crystal	space group	case	functional	remark	result
reaction Rh(EtCp)(cod)* → Rh(cyclo[CCH2CH2CHCHCH2CH2CH])(EtCp)* + H* on Rh(211)	-	cod: 1,5-cyclooctadiene	harmonic transition-state theory on RPBE//rev-vdW-DF2	the reactant is unbound in this method, so this means little	log10 of the forward rate coefficient in s⁻¹ at 200 °C 7.4; log10 of the forward rate coefficient in s⁻¹ at 300 °C 8.4; log10 of the forward rate coefficient in s⁻¹ at 400 °C 9.1
reaction Ir(hfac)(CO)2* + O* → Ir(CO)2* + CF3C(O)2CHC(CF3)O* on Ir(211)	-	hfac: hexafluoroacetylacetonate	harmonic transition-state theory on r²SCAN+rVV10//rev-vdW-DF2	the same calculation in rev-vdW-DF2 missed its lab check on barriers; the path may rise further; only an estimate, as no saddle converged	log10 k_fwd (s⁻¹ per site, unit coverages) at 200 °C -5.8; log10 k_fwd (s⁻¹ per site, unit coverages) at 300 °C -2.3; log10 k_fwd (s⁻¹ per site, unit coverages) at 400 °C 0.1; log10(k_rev/s⁻¹) at 300 °C, per site at unit coverages 0.8
Ga/F co-substituted polar orthorhombic ZrO2, Ga at 6.25% of the cation sublattice and F at 3.12% of the anion sublattice	-	stress-free, one quasi-random Zr30Ga2O62F2 cell	GGA-PBEsol	not checked against measurements	Hill average of the bulk modulus, KH 193 GPa; G_VRH 93 GPa
gas-phase reaction Al(dmap)3 + H2O → Al(OH)(dmap)2 + Hdmap	-	dmap: 1-dimethylamino-2-propoxo	PBE0-D3(BJ)	not checked against measurements	reaction enthalpy at 298 K -3.8 kJ mol⁻¹; ΔrS(298 K, 1 bar) 51 J/(mol K)
Cu in place of one Mo atom 1.5 Å below the Si-terminated Mo3Si(110) surface	-	Cu relaxes off the site	RPBE on rescaled rev-vdW-DF2 geometries	the same calculation in rev-vdW-DF2 missed its lab check on pure metals	substitution energy of Cu for Mo relative to bulk Cu and bulk Mo 1.20 eV; E_segr from a like site at 4.1 Å depth to this site (negative if exothermic) -0.50 eV
amorphous InGaZnO_x (In/Ga/Zn molar ratio 3/1/1)	-	O atom (of a hydroxyl; neighbours Zn at 1.99 Å (which has 4 O), In at 2.13 Å (5 O), Zn at 2.41 Å (5 O); H at 1.000 Å; 1.0 Å from the defect) at interstitial H (charge +1; as a hydroxyl; nearest metals Zn at 2.4 Å, Zn at 2.4 Å, In at 2.6 Å, Zn at 2.8 Å and Zn at 2.9 Å), 1 eV broadening, energy scale calibrated to ZnO's measured peak	r²SCAN with half a core hole	such values missed their lab check; a learned potential made the glass	leading-edge position of the O K-edge XAS at σ_abs = 0.25 Mb 532.76 eV; center of gravity of the O K-edge absorption from 528 to 548 eV 540.16 eV; O K-edge XANES peak energy (peak 1 of 4) 534.9 eV; position of the 2nd of 4 oxygen K-edge absorption peaks 539.1 eV; oxygen K-edge NEXAFS peak position (3rd peak out of 4) 541.1 eV; location of the 4th of 4 maxima in the O K-edge absorption cross-section 545.9 eV
polar orthorhombic (Pca21) Hf0.5Zr0.5O2 with Y on 12.5% of the cation sites and Nb on 12.5% of the cation sites	-	stress-free, one quasi-random Hf12Zr12Y4Nb4O64 cell	GGA-PBEsol	not checked against measurements	mean optical dielectric constant 5.45
β-Si3N4	P63/m	defect pair of a substitutional phosphorus impurity at the silicon site and a hydrogen interstitial defect (P_Si–H_i), net spin 1 μB at charge +1 and 0 μB at charge 0	DD-r²SCAN	it has rearranged away from the named sites; one charge is never the lowest (negative U); such values missed their lab check	ΔE_rel at q = +1, initial geometry q = 0 1.20 eV; Huang-Rhys parameter for charge state +1, from the relaxed geometry of charge state 0 19; effective vibrational quantum ħΩ at charge +1 along the generalized coordinate Q between charge states +1 and 0 58 meV; ΔE_rel at q = 0, initial geometry q = +1 1.49 eV; Huang-Rhys parameter for charge state 0, from the relaxed geometry of charge state +1 21; effective vibrational quantum ħΩ at charge 0 along the generalized coordinate Q between charge states +1 and 0 64 meV
F_O in amorphous In-Ga-Zn-O (In:Ga:Zn = 3:1:2)	-	Fermi level at the conduction band minimum, against ½F2 and ½O2	HSE06 (relaxed in HSE06)	a learned potential made the glass; not checked against measurements; some sites trap no further electrons; some of its traps are shallow in r2SCAN, and may ionise in a larger cell	formation energy spread (1σ) over sites at charge -1 0.63 eV
the reaction SiH3Br* → SiH2Br* + H* on Si-terminated TaSi2(10-12)	-	-	harmonic transition-state theory on optB88-vdW//rev-vdW-DF2	the same calculation in rev-vdW-DF2 missed its lab check on barriers; it probably has a faster way to split	log10 of the forward rate coefficient in s⁻¹ at 200 °C 5.8; log10 of the forward rate coefficient in s⁻¹ at 300 °C 6.8; log10 of the forward rate coefficient in s⁻¹ at 400 °C 7.5; log10(k_rev/s⁻¹) at 300 °C, per site at unit coverages 1.2; log10 of the reactive uptake coefficient per gas-surface collision at T = 300 °C -5.1
corundum (Al2O3)	-	iron interstitial defect (Fe_i), charge +1, spin 3/2, about Ci symmetry, nucleus: Al with 6 O at 1.84 to 1.98 Å, 3.68 Å from the atom with the most spin, mean of 2 alike	PBEsol on HSE06 geometries	-	²⁷Al CQ -2.31 MHz; Voronoi spin population of the atom 0.004 electrons
anatase-phase TiO2 with 1 Ca substituted for Ti and 1 O atom removed in a cell of 12 formula units	-	lowest arrangement found, stress-free, space group Cm	r²SCAN+rVV10	not checked against measurements	shortest unit-cell edge 3.764 Å; intermediate unit-cell length 3.775 Å; length of the longest cell axis 9.912 Å; volume per formula unit 35.21 Å³; maximum atomic displacement from ideal positions 0.67 Å
isolated Ir adatom on Co(0001) under 1.5% biaxial compressive strain	-	-	RPBE	the same calculation in r2SCAN+rVV10 missed its lab check on metal adatoms	adatom adsorption energy E_ads (gas-phase atom as zero, negative if bound) -4.916 eV
amorphous GaZnO_x (Ga/Zn = 1/2)	-	interstitial H (charge 0; with a neutral H atom or a hole on O)	r²SCAN	not checked against measurements; a learned potential made the glass; such forms are almost never the stable ones; some sites aren't minima in HSE06; some sites ionize in HSE06	square root of the second central moment of the full In, Ga and H EPR hyperfine pattern (mean over 8 sites) 12.5 mT; minimum standard deviation of the full EPR spectrum due to In, Ga and H hyperfine coupling among 8 sites 5.2 mT; total In, Ga and H hyperfine broadening of the ESR signal (1σ), highest of 8 sites 18.0 mT; 1σ variation in the total rms hyperfine broadening of the ESR spectrum by In, Ga and H nuclei over 8 sites 4.2 mT
3C-SiC	-	defect pair of the silicon vacancy and a hydrogen interstitial defect (V_Si–H_i), 3C polytype, charge -1, spin 1, about C3v symmetry, nucleus: C with 4 Si at 1.87 to 1.91 Å, 2.97 Å from the atom with the most spin, mean of 3 alike	HSE06	-	A(¹³C) principal value (smallest in magnitude) 3.72 MHz; principal ¹³C hyperfine coupling constant of intermediate magnitude 3.77 MHz; principal ¹³C hyperfine coupling constant of largest magnitude 7.88 MHz; core-polarization contribution to the ¹³C isotropic hyperfine coupling constant -1.29 MHz
[NbO(C6H5O2)(OH)2(H2O)](aq)	-	distorted octahedral, singlet, ligand bound by 1 phenolic O and 1 phenolic OH, protonated at coordinated phenolic O; ligand, in any protonation state: catecholate	ωB97M-V/SMD//B3LYP-D4 with no outer waters	-	Wiberg bond order from Nb to the ligand's phenolic O 0.66; Wiberg bond order from Nb to the ligand's phenolic OH 0.15; WBI(Nb–O_oxo) 1.81; smallest Nb–O(hydroxide) Wiberg bond index (WBI) 0.82; maximum Nb–OH Wiberg bond index 0.84; Wiberg bond index (WBI) of the Nb–water bond 0.27
amorphous-phase InGaZnO4	-	O atom (bonded to 3 In; 3.34 Å from the defect) at interstitial H (charge +1; as a hydroxyl; nearest metals Ga at 2.5 Å, In at 2.7 Å, In at 2.8 Å, Ga at 3.1 Å and In at 3.1 Å)	r²SCAN	not checked against measurements; a learned potential made the glass; without the cell's charged background, about 0.2 eV higher per unit of positive charge; with the core hole its sign may differ	initial-state O 1s core-level binding energy shift relative to the O average in the defect-free film -0.81 eV; defect-induced initial-state shift in the O 1s binding energy of the same atom 0.07 eV
Ce-doped monoclinic Hf0.5Zr0.5O2 (P21/c) with 6.25% of cation sites substituted	-	clamped to the polar phase's (001) plane at +2% biaxial strain, in its own lowest orientation, one quasi-random Hf15Zr15Ce2O64 cell	HSE06 on r²SCAN+rVV10 geometries	not checked against measurements	energy relative to the polar o-phase (Pca2_1) film -86.1 meV per formula unit
amorphous InGaZnO_x (In/Ga/Zn molar ratio 1/1/4)	-	O atom (bonded to 1 In and 3 Zn; 3.31 Å from the defect) at an O vacancy holding one H (charge +1; as H on metal; the missing O was bonded to 4 Zn; nearest metals Zn at 2.0 Å, Zn at 2.0 Å, Zn at 2.0 Å, Zn at 3.0 Å and Zn at 3.4 Å)	r²SCAN	such values missed their lab check; a learned potential made the glass	¹⁷O quadrupolar coupling constant C_Q -1.66 MHz; asymmetry parameter of the nuclear quadrupole interaction 0.63
Mo_Co in CoSi(100) (Co/Si-terminated, site depth 0.1 Å)	-	-	RPBE on rescaled rev-vdW-DF2 geometries	the same calculation in rev-vdW-DF2 missed its lab check on pure metals; the clean slab may be magnetic	ΔE for host + Mo(s) → host with Mo replacing one Co + Co(s, ferromagnetic) 1.18 eV
monoclinic HfO2	P21/c	substitutional iridium impurity at the hafnium site (Ir_Hf), net spin 1 μB at charge -2 and 0 μB at charge -3	DD-r²SCAN	one charge is never the lowest (negative U)	mass-weighted displacement ΔQ between charge states -2 and -3 3.26 amu^½ Å; maximum ionic displacement between the -2 and -3 charge states 0.17 Å
bixbyite In2O3	Ia-3	Be on In's site, C2-symmetric In site, charge -1, Be relaxed off the site, no free-carrier scattering, 1e20 defects/cm³	HSE06 (partly with r²SCAN force constants) + T-matrix and Boltzmann transport	the same calculation in r2SCAN missed its lab check on dopants that give free carriers; the defect's scattering is probably a little low	mean phonon scattering rate at 0.5 THz due solely to defect-induced IFC changes 0.042 ns⁻¹; mean phonon scattering rate at 1 THz due solely to defect-induced IFC changes 0.73 ns⁻¹; mean phonon scattering rate at 1.5 THz due solely to defect-induced IFC changes 4.7 ns⁻¹; mean phonon scattering rate at 2 THz due solely to defect-induced IFC changes 21 ns⁻¹; mean phonon scattering rate at 3 THz due solely to defect-induced IFC changes 89 ns⁻¹; mean phonon scattering rate at 4 THz due solely to defect-induced IFC changes 97 ns⁻¹
TiN	Fm-3m	molybdenum hopping between interstitial positions	r²SCAN	-	QTAIM (Bader) net atomic charge of Mo at the saddle point 0.85 e; local magnetic moment on Mo in the transition state 0.0 Bohr magnetons; V_rel (saddle point) 26.5 Å³; d_min(Mo-N) at the TS 1.84 Å; d_min(Mo-Ti) at the TS 2.19 Å
gaseous NCO	-	name: the neutral radical of the isocyanato ligand	binary-encounter-Bethe (BEB) theory on Hartree-Fock orbitals with an ωB97M-V threshold	-	maximum total EI cross section 3.90 Å²